| crystal | symmetry | theory | lowest optical phonon frequency at Γ (imaginary shown as negative) [cm-1] |
|---|---|---|---|
| RbAu2PSe4 | I222 | HISS+SOC | 18.72 |